Calculated properties

[r2SCAN] Tl₂Cs₄O (R3̄m) (remark: the magnetic order is undecided): highest magnetic moment on any atom = 0.09 Bohr magnetons, net magnetization = 0.03 T, magnitude of the spin polarisation of the Fermi-level density of states = 89 %
[phonons at Γ and the response to a field (r2SCAN+rVV10)] Mg2VN3 (Cmc21): zero-frequency dielectric constant ε(0) given to AMSET = 11.8, polar phonon effective energy ħω_eff = 90 meV
[r2SCAN] Dy2Tl (Pmmn): ΔH_f = -0.39 eV per atom
[r2SCAN+U] CuY₂O₄ (Cmce): V/N = 12.6 Å³/atom
[G₀W₀@r2SCAN] Mo₅SiB₂ T2 phase: G0W0 quasiparticle lifetime of electrons 2 eV above the Fermi level = 5.9 fs, single-shot GW inelastic MFP of excited electrons at 2 eV = 1.4 nm, single-shot GW inelastic MFP of excited electrons at 5 eV = 0.6 nm, quasihole lifetime at 2 eV from one-shot GW = 10.9 fs, hot-hole inelastic mean free path λ_h at 2 eV from one-shot GW = 2.9 nm
[a calculation of effective masses (r2SCAN on HSE06's structure, without spin-orbit coupling)] As₄O₆ (Fd3̄m): energy separation between the CBM and the opposite-spin conduction band edge = 0.00 eV, vertical energy gap from the conduction band edge to the next band up = 0.00 eV, minimum VB1–VB2 splitting over states near the VBM = 0.00 eV, minimum eigenvalue of the hole effective-mass tensor = 14.46 m0, hole effective mass in the heaviest direction = 14.46 m0, abs(E_v↑ − E_v↓) = 0.00 eV
[HSE06 with spin-orbit coupling where it matters, at 300 K] GaMgAgSe₃ (Cm): electron density-of-states effective mass (HSE06) = 0.17 m0
[BSE on r2SCAN] Ga₂Mg₃P₄ (C2/c): linear dichroism in P K-edge XAS = 0.13 Mb, BSE core-exciton binding energy of the first P K-edge peak = -3.2 eV
[r2SCAN] Tl₃SiTe₃ (P1̄): ρ_calc = 6.93 g/cm3, decomposition energy (negative if stable) = -27 meV atom⁻¹, E_coh = 2.87 eV per atom [lab value: density = 7.37 g/cm³ (triclinic, X-ray density from lattice parameters)]
[Boltzmann equation in r2SCAN] Ga₅La₃O₁₂ (Ia3̄d): mean relative phonon linewidth at 300 K (r2SCAN) = 1.9 %
[HSE06] CsTbBeSe3 (Cmcm) (remark: 4f levels left out): calculated band gap E_g = 2.94 eV
[r2SCAN+U] double perovskite WMnBa₂O₆ (Fm3̄m): ρ_calc = 7.28 g/cm3, decomposition energy (negative if stable) = -59 meV atom⁻¹